First-principles data

With r2SCAN meta-GGA, we obtain for Sc3SiSe2 in Immm a net moment of 0.0 μB/atom.
Calculations on GaCdSbSe in No. 160 with r2SCAN+rVV10 yield a net moment of 0.0 μB/atom.
With r2SCAN meta-GGA, we obtain for intermetallic Li2PdSn in No. 216 a net moment of 0.0 μB/atom.
With r2SCAN+rVV10, we obtain for Tl2ZnTe2 (thallium zinc telluride) in No. 72 a net moment of 0.0 μB/atom.
Calculations on PtTe in R-3m with r2SCAN+rVV10 yield a net moment of 0.0 μB/atom.
With r2SCAN meta-GGA, we obtain for Zn15Ge16SbP32 in No. 82 a net moment of 0.0 μB/atom.
With r2SCAN meta-GGA, we obtain for intermetallic Ho2PtGa8 in No. 123 (remark: 4f moments left out) a net moment of 0.0 μB/atom.
Calculations on Sr2Bi2Te5 (strontium bismuth telluride) in No. 164 with r2SCAN meta-GGA yield a net moment of 0.0 μB/atom.
With HSE06 hybrid DFT, we obtain for HfZr2N4 (hafnium zirconium nitride) in No. 62 a net moment of 0.0 μB/atom.
With r2SCAN meta-GGA, we obtain for ErFe2Si2 (erbium iron silicide) in No. 139 (remark: 4f moments left out) a net moment of 1.0 μB/atom.
Calculations on BaMgO2 in P4/mmm with r2SCAN meta-GGA yield a net moment of 0.0 μB/atom.
With r2SCAN meta-GGA, we obtain for LaRuSi2 (lanthanum ruthenium silicide) in No. 11 a net moment of 0.0 μB/atom.
Calculations on Bi8Ca8LiK7Cl48 in No. 1 with HSEsol yield a net moment of 0.0 μB/atom.
Calculations on OsGe32Si31 in No. 215 with r2SCAN meta-GGA yield a net moment of 0.0 μB/atom.
With DFT (PBEsol), we obtain for Pb6IrO12 (lead iridium oxide) in No. 148 a net moment of 0.0 μB/atom.
Calculations on Ta5NbC6 in C2/m with DFT (PBEsol) yield a net moment of 0.0 μB/atom.